{"formula": "Mo cluster with 2 atoms on θ-TaN(0001), the next N sites being fully occupied by NH", "case": "lowest-energy isomer identified, without surface reaction", "xc": "RPBE", "remark": "the same calculation in r2SCAN+rVV10 missed its lab check; rests on an intact structure that is metastable against reacting with the surface; an idealized termination", "Eb/n relative to isolated adatoms (positive = attractive) [eV]": 0.51, "adatom detachment energy (one atom, final state an isolated adatom) [eV]": 1.02, "excess energy per atom relative to the bulk metal [eV]": 3.01, "binding energy per atom relative to free atoms (positive = bound) [eV]": 2.64}
{"formula": "bare Mo(110)", "case": "C atom (bonded to H, N and C, and to Mo of the surface; one of 2 alike) of intact adsorbed imidazole, coverage 0.89 per nm²", "xc": "PBEsol ΔSCF on r2SCAN+rVV10 geometries", "remark": "not checked against measurements", "core-level C 1s binding-energy shift (relative to C bonded to H, C and N in gaseous imidazole, 1.37 and 1.37 Å from its heavy neighbours, after adding the adsorbate-free surface's work function) [eV]": -1.37}
{"formula": "C + I system (two neutral atoms in free space)", "case": "lowest-energy electronic solution found, vs. two non-interacting atoms", "xc": "scalar-relativistic PBE0", "remark": "not checked against measurements", "potential energy of interaction with the atoms 0.5 Å apart [eV]": 693.4, "potential energy of interaction with the atoms 0.6 Å apart [eV]": 399.3, "potential energy of interaction with the atoms 0.7 Å apart [eV]": 241.1, "potential energy of interaction with the atoms 0.8 Å apart [eV]": 152.8, "potential energy of interaction with the atoms 0.9 Å apart [eV]": 99.65, "potential energy of interaction with the atoms 1 Å apart [eV]": 65.15}
{"formula": "PdHfGe", "sg": "No. 11", "case": "r2SCAN cell and atomic positions, with c > a > b", "xc": "LAK + Boltzmann transport with a constant mean free path", "remark": "the same calculation in r2SCAN missed its lab check; so anisotropic that a polycrystal's value can lie far from the mean", "295 K ordinary Hall coeff. (low field, avg. over directions, − for electrons, + for holes) [×10⁻¹⁰ m³/C]": 10.2}
{"formula": "Si–O bond scission in aqueous Si(OSiH3)F2-OSiH3, a molecular model of SiO2, by H2O with the aid of H3PO4", "case": "explicit solvation by 3 further H2O, 1 mol dm⁻³ etchant, by an associative mechanism", "xc": "PBE0-D3(BJ)/SMD//B3LYP-D4", "remark": "this method missed its lab check; in ωB97M-V/SMD it lies below a neighboring minimum, so is no barrier from that side", "Gibbs free energy change from the isolated reactants to the second transition state (hydrogen transfer) at 25 °C [kJ mol⁻¹]": 41.9, "G(TS3, H transfer) − G(isolated reactants) at 25 °C [kJ mol⁻¹]": 42.8, "TS4 Gibbs energy ΔG referenced to the separate reactants at 25 °C (Si–O bond rupture) [kJ mol⁻¹]": 55.8}
{"formula": "adsorbed SiCl4 on alpha-cristobalite SiO2(101), 4.9 single SiOH/nm²", "case": "associative (non-dissociative) adsorption at 0.61 nm⁻²", "xc": "RPA+rSE@PBEsol//r2SCAN+rVV10", "remark": "not checked against measurements", "Ead (negative values indicate attraction to the surface) [eV]": -0.38}
{"formula": "Ta(NMe2)5 adsorbed on bare bixbyite In2O3(111)", "case": "associative (non-dissociative) adsorption at 0.56 nm⁻²", "xc": "RPBE-D3//r2SCAN+rVV10", "remark": "not checked against measurements; partly dissociated, with a bond stretched by over 18%", "Ead (negative values indicate attraction to the surface) [eV]": -1.31}
{"formula": "clean monoclinic ZrO2(001) surface", "case": "surface Zr atom (bonded to 5 O; 0.9 Å below the surface's top heavy atom; one of 4 alike)", "xc": "PBEsol ΔSCF on r2SCAN+rVV10 geometries", "remark": "its lab check passed, but had no case like this; the surface is metastable, as it has a lower form; less sure for a transition metal in a compound", "zirconium 3d5/2 core-electron binding energy shift (ΔCEBE) from the same level in the substrate [eV]": -0.01}